Computed values

AlH₅C₆OCl₂ (P-1, triclinic); r²SCAN+rVV10; mean Al Bader volume: 4.2 Å^3; mean H Bader volume: 6.8 Å^3; mean C Bader volume: 10.7 Å^3; mean O Bader volume: 14.7 Å^3; mean Cl Bader volume: 35.7 Å^3
Ir1 N2 Pt1 Sr2 (Pmmm, orthorhombic); r2SCAN; mean Sr Bader volume: 17.3 Å^3; mean Pt Bader volume: 25.8 Å^3; mean Ir Bader volume: 26.4 Å^3; mean N Bader volume: 12.6 Å^3
C₁₃H₁₃OP (Pc, monoclinic); r²SCAN+rVV10; mean C Bader volume: 11.5 Å^3; mean H Bader volume: 6.6 Å^3; mean P Bader volume: 5.5 Å^3; mean O Bader volume: 19.0 Å^3
Al4 Hf1 Zn1 (Cmmm, orthorhombic); r2SCAN; mean Hf Bader volume: 16.5 Å^3; mean Zn Bader volume: 16.9 Å^3; mean Al Bader volume: 16.3 Å^3
La4 Mg1 (I4/mmm, tetragonal); r2SCAN; mean La Bader volume: 37.1 Å^3; mean Mg Bader volume: 30.8 Å^3
In1 Ni1 Zn1 Zr1 (F-43m, cubic); r2SCAN; mean Zr Bader volume: 14.7 Å^3; mean Ni Bader volume: 16.5 Å^3; mean Zn Bader volume: 15.6 Å^3; mean In Bader volume: 18.9 Å^3
FeSbF4 (C2/m); r²SCAN+U; mean Fe Bader volume: 11.2 Å^3; mean Sb Bader volume: 21.5 Å^3; mean F Bader volume: 15.3 Å^3
Au2 Cu5 Pd4 (C2/m, monoclinic); r2SCAN; mean Pd Bader volume: 15.5 Å^3; mean Cu Bader volume: 11.2 Å^3; mean Au Bader volume: 17.7 Å^3
C2 F9 N2 Na2 O3 S2 Sb5 (P-1, triclinic); r²SCAN+rVV10; mean F Bader volume: 14.7 Å^3
Li1 Pu4 Tl5 (P4/mmm, tetragonal); r2SCAN; mean Li Bader volume: 3.8 Å^3; mean Pu Bader volume: 24.9 Å^3; mean Tl Bader volume: 31.2 Å^3
Gd4 O4 Se3 (Amm2, orthorhombic); r2SCAN; mean Gd Bader volume: 15.6 Å^3; mean O Bader volume: 13.7 Å^3; mean Se Bader volume: 29.3 Å^3
Li3Al2 (R-3m); r2SCAN; mean Li Bader volume: 3.8 Å^3; mean Al Bader volume: 34.7 Å^3
RaMn2Sb2 (I4/mmm); r²SCAN+rVV10; mean Ra Bader volume: 32.8 Å^3; mean Mn Bader volume: 16.2 Å^3; mean Sb Bader volume: 39.0 Å^3
Nb2 Te1 (P4/nmm, tetragonal); r²SCAN+rVV10; mean Nb Bader volume: 17.4 Å^3; mean Te Bader volume: 30.1 Å^3
Ca2Pt4Sn3 (Cmce); r2SCAN; mean Ca Bader volume: 13.5 Å^3; mean Pt Bader volume: 24.9 Å^3; mean Sn Bader volume: 19.4 Å^3
Al3 Ca2 Pt2 Sn1 (Cm, monoclinic); r2SCAN; mean Ca Bader volume: 13.9 Å^3; mean Pt Bader volume: 35.1 Å^3; mean Al Bader volume: 12.9 Å^3; mean Sn Bader volume: 26.8 Å^3
Cu2 Ga1 Ni1 S4 (I-42m, tetragonal); r2SCAN; mean Cu Bader volume: 13.1 Å^3; mean Ni Bader volume: 12.5 Å^3; mean Ga Bader volume: 12.4 Å^3; mean S Bader volume: 23.0 Å^3
Mg1 O1 (R-3m, rhombohedral); r2SCAN; mean Mg Bader volume: 4.5 Å^3; mean O Bader volume: 14.2 Å^3
Cl4 In1 Mn1 Rb1 (P2₁/m, monoclinic); r²SCAN+U+rVV10; mean Rb Bader volume: 28.7 Å^3; mean Mn Bader volume: 13.3 Å^3; mean In Bader volume: 30.9 Å^3; mean Cl Bader volume: 33.2 Å^3
Ca1 Mg3 Sn2 (C2/m, monoclinic); r2SCAN; mean Ca Bader volume: 17.2 Å^3; mean Mg Bader volume: 8.7 Å^3; mean Sn Bader volume: 56.6 Å^3
Cl1 I1 La2 O2 (P4mm, tetragonal); r2SCAN; mean La Bader volume: 19.9 Å^3; mean O Bader volume: 13.2 Å^3; mean I Bader volume: 43.7 Å^3; mean Cl Bader volume: 29.8 Å^3
C₁₂H₁₈FeO₆Sn (P-1, triclinic); r²SCAN+rVV10; mean Fe Bader volume: 11.1 Å^3; mean Sn Bader volume: 17.5 Å^3; mean H Bader volume: 6.9 Å^3; mean C Bader volume: 9.3 Å^3; mean O Bader volume: 18.1 Å^3
La1 Zn4 (I4/mmm, tetragonal); r2SCAN; mean La Bader volume: 23.1 Å^3; mean Zn Bader volume: 18.4 Å^3
Ag1 Mn1 Pt2 (P4/mmm, tetragonal); r2SCAN; mean Mn Bader volume: 9.8 Å^3; mean Pt Bader volume: 18.5 Å^3; mean Ag Bader volume: 15.0 Å^3
Ga2 Ni1 Sc8 (C2/m, monoclinic); r2SCAN; mean Sc Bader volume: 15.8 Å^3; mean Ni Bader volume: 34.8 Å^3; mean Ga Bader volume: 35.0 Å^3
Au1 Ca1 In1 Mg1 (C2/m, monoclinic); r2SCAN; mean Ca Bader volume: 15.4 Å^3; mean Mg Bader volume: 13.5 Å^3; mean Au Bader volume: 38.6 Å^3; mean In Bader volume: 27.6 Å^3
Ag5 Sc1 Se4 (C2/m, monoclinic); r2SCAN; mean Ag Bader volume: 19.2 Å^3; mean Sc Bader volume: 11.1 Å^3; mean Se Bader volume: 26.3 Å^3
Ba1 Mn2 O7 Tb2 (C2/m, monoclinic); r²SCAN+U; mean Ba Bader volume: 20.9 Å^3; mean Tb Bader volume: 14.0 Å^3; mean Mn Bader volume: 7.6 Å^3; mean O Bader volume: 12.6 Å^3
Pd2 Sn1 Y2 (Immm, orthorhombic); r2SCAN; mean Y Bader volume: 16.2 Å^3; mean Pd Bader volume: 24.5 Å^3; mean Sn Bader volume: 28.6 Å^3
Fe8 Hf1 Mg3 (R3m, rhombohedral); r2SCAN; mean Mg Bader volume: 5.8 Å^3; mean Hf Bader volume: 15.6 Å^3; mean Fe Bader volume: 17.4 Å^3
LiCm₂HO₃ (Immm, orthorhombic); r2SCAN; mean Li Bader volume: 2.5 Å^3; mean Bader volume per curium atom: 16.4 Å^3; mean O Bader volume: 12.3 Å^3; mean H Bader volume: 6.9 Å^3
NiSbS (P213); r2SCAN; mean Ni Bader volume: 12.0 Å^3; mean Sb Bader volume: 20.8 Å^3; mean S Bader volume: 19.4 Å^3